Simulation summary

## cubic Cs2AgCuCl6 [Fm-3m]
r2SCAN+rVV10 results
volume: 24.9 Å³/atom